Crystal; Space group; experiment; Method; Remark; Density [g/cc]
La2N; No. 164; -; r²SCAN+rVV10; -; 6.23
Pt5SiBi; No. 123; -; DFT (r2SCAN); elastically unstable; 17.2
Ge4Se3S; No. 31; -; DFT (r2SCAN); -; 5.03
V14MoAu; No. 123; -; DFT (r2SCAN); -; 7.64
Ba2Rh3IrSb4; No. 115; -; DFT (r2SCAN); -; 9.05
InS; No. 139; InS (orthorhombic, Pnnm): density 5.2 g/cm³ (298 K); DFT (r2SCAN); -; 5.46
W2MoTe2Se2S2; P3m1; -; r²SCAN+rVV10; -; 7.93
AgPtAuF6; No. 163; -; DFT (r2SCAN); -; 7.72